NbTe₄Zr [C2/m, #12], neutral Te antisite on the Nb site, 36-site supercell by r2SCAN+D3(BJ) => density of states within about 0.4 eV of the Fermi energy 0.462 states/eV per atom
Ag₂F₆Mn [C2/m, #12], O replacing F (site 2 of 2), with 8.33% oxygen by PBEsol+DMFT => maximum dynamically screened moment of a d shell in the paramagnetic state 2.973 μB, max. d-shell μ_inst 3.091 μB
Co₆Fe₅Ga [Immm, #71], (001) slab, 17.9 Å thick film by PBEsol => density of states within about 0.2 eV of the Fermi energy 0.647 states/eV per atom, DOS spin polarization near E_F -46.31 %, maximum local spin moment 2.884 μB
AcN₄VZn₂ [I4̄2m, #121], neutral N monovacancy, 32-atom supercell, elemental reference states by r²SCAN => formation enthalpy 2.6 eV
As₈Hf₃Y₅ [R3̄m, #166], Ge replacing As (next to 3 Hf and 3 Y), sublattice concentration 1/16 by r²SCAN => ΔE_sub 1.0 eV
Ca₂RhZn₃ [R3̄m, #166], neutral Rh antisite on the Ca site, 24-atom supercell, elemental reference states by HSE06 (remark: doubtful: it includes the strain energy of another functional's geometry) => formation enthalpy -0.3 eV
Br₅Na₂Tl₃ [C2/m, #12] by r2SCAN+SOC (remark: doubtful: it includes the strain energy of another functional's geometry) => enthalpy of formation -1.3 eV atom⁻¹
Pb₇S₅Se₂ [P1̄, #2], neutral Pb self-interstitial, 28-atom supercell, elemental reference states by HSE06 (remark: doubtful: it includes the strain energy of another functional's geometry) => formation enthalpy 2.7 eV
Ti5Sn2 [C2/m], neutral Sn vacancy, 28-atom cell, Sn-rich by PBEsol => formation enthalpy 3.5 eV
C₄Hf₂SiTi [P3m1, #156], (112̄0) slab, 8.5 Å thick film by r2SCAN+D3(BJ)+SOC => valence band maximum below the vacuum level 3.7 eV
V4InAlC2 [P-6m2], neutral Al-on-V antisite (site 2 of 2), 32-atom cell, from the pure elements by r²SCAN => formation enthalpy 1.4 eV
SrNi2Ga2, (101) film, about 12 Å thick (on the ordered crystal's own axes), with Si for the outermost Ga by HSE06 => work function 4.2 eV